1. rutile TiO2 (P42/mnm), Al on Ti's site next to Mg on Ti's site, charge 0, spin 1/2, about C1 symmetry, nucleus: Mg with 6 O at 1.99 to 2.29 Å, part of the defect, 2.98 Å from the atom with the most spin: HSE (remark: a lower, rearranged state exists; the isotropic part lacks core polarization) smallest-magnitude principal value of the ²⁵Mg hyperfine tensor 0.52 MHz, intermediate-magnitude principal value of the ²⁵Mg hyperfine tensor 0.61 MHz, largest-magnitude principal value of the ²⁵Mg hyperfine tensor -0.78 MHz
2. monoclinic Ga2O3, C–S defect pair (C_O–S_O), charge +1, spin 1/2, on the O site with 3 Ga at a mean 1.91 Å and the O site with 3 Ga at a mean 1.91 Å, about C1 symmetry, nucleus: Ga with 5 O at 1.92 to 2.03 Å, 4.29 Å from the atom with the most spin: r2SCAN on HSE06 geometries (remark: this charge is never the stable one; the isotropic part lacks core polarization; in a test radical the isotropic part was over 25% off the all-electron value) gallium-69 contact hyperfine constant 29.7 MHz, anisotropic part (A∥ − a_iso)/2 of the ⁶⁹Ga hyperfine interaction 3.55 MHz
3. aminated m-HfO2(001) (3.8 μ-NH2 nm⁻², 3.8 μ-OH nm⁻²), surface Hf atom (bonded to 6 O and N, and to F of the adsorbate; 1.4 Å below the adsorbate-free surface's top heavy atom) beside reacted XeF2 (split into Xe (with no bond to the surface) and 2 × F (on Hf)), coverage 0.95 per nm²: PBEsol ΔSCF on r2SCAN+rVV10 geometries (remark: its lab check passed, but had no case like this; the surface is metastable, as it has a lower form; other products may be lower; less sure for a transition metal in a compound) Hf 4f7/2 binding energy shift relative to the substrate peak 0.21 eV
4. the reaction HCOOH* → HCOO* + H* on Ru(0001) precovered with 5.9 Cl per nm², 1.02 nm² cell: RPBE//rev-vdW-DF2 (remark: any barrier to entering the layer is left out) saddle-point energy with respect to the gaseous reactant 0.47 eV
5. amorphous mixed oxide of indium, gallium and zinc in the atomic proportions 4:1:1, O atom (bonded to 3 In at 2.08 Å), defect-free, quenched sample 7: r²SCAN (remark: such values missed their lab check; a learned potential made the glass) ¹⁷O quadrupolar coupling constant C_Q 5.64 MHz, EFG asymmetry parameter η 0.13
6. O vacancy near the interface of Al2O3 on SiO2 on Si(001), 0.9 Å into the amorphous SiO2 from interface 4, the lower (001) face of Si against SiO2, at a site bonded to 2 Si: TASK (remark: one site in one model; a metastable level in HSE06; includes a wider rearrangement of the stack; not converged with the cell's size; the same calculation in HSE06 missed its lab check) Et − Ev (+2/+1), Si 0.01 eV
7. amorphous mixed oxide of indium, gallium and zinc in the atomic proportions 5:1:6, Zn atom (bonded to 4 O; 2.75 Å from the defect) at interstitial H (charge +1; as a hydroxyl; nearest metals Zn at 2.4 Å, Ga at 2.6 Å, Zn at 2.6 Å, Zn at 2.7 Å and In at 2.8 Å): r²SCAN (remark: such values missed their lab check; a learned potential made the glass) QCC C_Q for Zn-67 21.2 MHz, EFG asymmetry parameter η 0.67
8. perovskite CaTiO3:K,Ta with 1 K_Ca and 1 Ta_Ti per 8 formula units, one quasi-random cell, stress-free, space group P1, pseudocubic axes a ≤ b ≤ c: GGA-PBEsol (remark: not checked against measurements) unit cell parameter a 3.824 Å, b 3.829 Å, lattice parameter c 3.842 Å, formula unit volume Vfu 56.25 Å³
9. near-interface O vacancy complexed with 2 F atoms at Si4O5N2/Si(001), 0.6 Å into the amorphous Si4O5N2 from interface 1: r²SCAN (remark: one site in one model; its depth differs with its charge; not checked against measurements) ΔE_pass (molecular F2 reference, EF at Si midgap, negative if exothermic) -9.92 eV, passivation reaction energy (negative if exothermic) from 2 HF, releasing H2 (Fermi level at mid-gap of Si) -4.29 eV
10. first saddle point for HF2⁻-driven Al-N bond cleavage in Al(OH)2(H2O)-NHAl(OH)2(H2O), a cluster model for AlN, with the NH4⁺ cation, in aqueous solution, 3 further explicit waters, etchant at 1 mol/L, its parts already together, a path on which the metal first binds the new group; at this point: Al-F forms: B3LYP-D4/C-PCM length of the Al–N bond to the leaving group 1.909 Å, modulus of the imaginary frequency ωi 97 1/cm, length of the forming Al–F bond 2.579 Å, attack angle relative to the bond to the leaving group 78 degrees
11. clean Pd(111) surface, C atom (in CH3; bonded to 3 H, and to Pd of the surface; one of 2 alike) of reacted InMe3 (split into CH3In (on Pd) and 2 × CH3 (on Pd)), coverage 0.95 per nm²: r2SCAN ΔSCF on r2SCAN+rVV10 geometries (remark: not checked against measurements; other products may be lower) EB(C 1s) + Φ(adsorbate-free surface) − EB(C 1s, C bonded to 3 H and In in gas-phase InMe3) -1.18 eV, initial-state part of the C 1s shift (relative to C bonded to 3 H and In in gaseous InMe3, after adding the adsorbate-free surface's work function) 1.69 eV, final-state (screening) part of the C 1s shift (relative to C bonded to 3 H and In in gaseous InMe3, after adding the adsorbate-free surface's work function) -2.87 eV
12. TaN (P-62m), interstitial W diffusion: r²SCAN (remark: not checked against measurements; may not be converged with the cell's size) solution energy at the highest saddle point, relative to bulk W 12.69 eV
13. alpha-quartz SiO2 (P3221), C on O's site next to interstitial K, net spin 0 μB at charge +3 and 1 μB at charge +2: r²SCAN (remark: it has rearranged away from the named sites; the same atoms are lower as another defect; a lower electronic state was found; the pair isn't bound at some charges; an unsure charge correction; such values missed their lab check) E_rel (q = +3, from the q = +2 geometry) 1.68 eV, E_rel (q = +2, from the q = +3 geometry) 2.22 eV
14. Ga-Zn-O in the amorphous phase (Ga:Zn at. ratio 5:1), O atom (bonded to 3 Ga; 3.60 Å from the defect) at an O vacancy (charge 0; the missing O was bonded to 3 Ga and 1 Zn; nearest metals Ga at 1.6 Å, Ga at 1.8 Å, Ga at 2.1 Å, Zn at 2.7 Å and Ga at 3.5 Å): LAK on r2SCAN geometries (remark: such values missed their lab check; a learned potential made the glass) ¹⁷O quadrupolar coupling constant C_Q 5.36 MHz
15. HfO2 on Al2O3 (both amorphous), Al atom (bonded to 1 H at 1.64 Å and 3 O at 1.74 to 1.78 Å; bonded to the added H; 0.2 Å into the amorphous Al2O3 from the interface) at an O vacancy with added H (charge -1; 0.3 Å into the amorphous HfO2 from the interface) in a stack: PBEsol ΔSCF on HSE06 geometries (remark: atoms' shifts narrowly missed their lab check; one small model of the interface; includes a wider rearrangement of the stack; the frozen core made Al's shifts 12% off in test molecules) ΔBE (Al 2p, same atom, with defect minus without) 0.04 eV, initial-state term of ΔEB(Al 2p) relative to the same atom in the defect-free model 0.25 eV, contribution of final-state screening to the aluminum 2p XPS shift compared with the same atom without the defect -0.21 eV
16. 4H-SiC, B–S defect pair (B_Si–S_C), 4H polytype, charge +1, on the Si site with 4 C at 1.88 to 1.89 Å and the C site with 4 Si at 1.88 to 1.90 Å, atom: B with 3 C at 1.69 Å and 1 S at 2.07 Å, part of the defect: r²SCAN net Bader charge on B in the ground state 1.74 e
17. TiN(111) with NH adsorbed at 100% of the lattice positions that the next N atoms would occupy, surface N atom (bonded to 3 Ti, and to Zr of the adsorbate; level with the adsorbate-free surface's top heavy atom) beside the adsorbed product of the step N-H* + Zr(NMe2)4 → N-Zr(NMe2)3* + HNMe2, coverage 1.08 per nm²: r2SCAN on r2SCAN+rVV10 geometries (remark: an idealized termination; the product may have lower forms) net Bader charge of the nitrogen atom in the ground state -1.56 e, net Bader charge of the core-ionized nitrogen atom, core-hole charge included -1.36 e
18. C-type Y2O3, Ge–vacancy defect pair (Ge_Y–V_O), charge -2, spin 1/2, on the Y site with 6 O at a mean 2.28 Å, about C1 symmetry, nucleus: O with 4 Y at 2.27 to 2.36 Å, 3.7 Å from the atom with the most spin: HSE p-orbital spin population in the atom's PAW sphere 0.011 electrons
19. In-Zn-O in the amorphous phase (In:Zn at. ratio 1:1), O atom (bonded to 3 Zn at 1.91 to 1.95 Å), defect-free, quenched sample 5: r²SCAN (remark: such values missed their lab check; a learned potential made the glass) ¹⁷O quadrupolar coupling constant C_Q -3.86 MHz, EFG asymmetry parameter η 0.84
20. the reaction HCHO* → HCO* + H* on Rh(111) precovered with 3.0 CH2CHCH2 per nm², 1.01 nm² cell: r2SCAN+rVV10//rev-vdW-DF2 (remark: the same calculation in rev-vdW-DF2 missed its lab check on clean surfaces' barriers; the slab's lower magnetic state isn't used) activation energy from the adsorbed reactant 0.05 eV, reverse barrier referenced to the products adsorbed separately 0.69 eV, change in apparent activation energy relative to the clean surface, both measured from the gas phase -0.05 eV
21. adlayer of dmap on Al/Cu-terminated η2-CuAl(001) (axes b < c < a), 1.23 nm² cell, dmap: 1-dimethylamino-2-propoxide: rev-vdW-DF2 (remark: not checked against measurements; may be far too high, as forms that rebuild the surface were set aside) mean formation energy per adsorbate at 4.1 per nm², referenced to CH4(g), H2O(g), NH3(g) and H2(g) 3.19 eV
22. amorphous mixed oxide of indium, gallium and zinc in the atomic proportions 5:1:3, O atom (of those within 4 Å) whose 1s level changes most at interstitial H (charge -1): HSE06 on r2SCAN geometries (remark: such values missed their lab check; a learned potential made the glass; some sites include a lasting rearrangement of the glass; most sites probably have a lower form) mean absolute nuclear quadrupole coupling constant C_Q of oxygen-17 across the 3 sites bonded to 3 indium and 1 zinc neighbours 2.30 MHz, magnitude of the ¹⁷O quadrupole coupling constant C_Q (e²qQ/h), mean of 3 sites bonded to 1 In, 1 Ga and 2 Zn 2.39 MHz
23. regular Si-N bond in the near-interface region between nitrided SiO2 and the polar faces of 4H-SiC, 0.3 Å into the amorphous SiO2 from interface 1, the Si face, (0001), of 4H-SiC against nitrided SiO2, total charge 0, reaction: among the atoms of Si-N + HCl, a step that breaks Si-C and Cl-H and forms Si-Cl, Si-C and N-H: HSE06 + transition-state theory with a kT/h prefactor (remark: one path at one site in one model; a more direct path may be much lower; more than one step, with one saddle converged; not checked against measurements) log10 of the backward rate constant in s⁻¹, including ZPE correction, at 125 °C -8.4, log10 of the backward rate constant in s⁻¹, including ZPE correction, at 400 °C 0.6
24. the first transition state in the aqueous cleavage of the Si-Cl bond of Si(SiH3)3-Cl (a cluster model of silicon after a halogen's etch) by water, 4 further explicit waters, in pure water, associative path; at this point: Si-O forms: B3LYP-D4/C-PCM length of the Si–Cl bond to the leaving group 2.321 Å, modulus of the imaginary frequency ωi 40 1/cm, length of the forming Si–O bond 2.187 Å, attack angle relative to the bond to the leaving group 178 degrees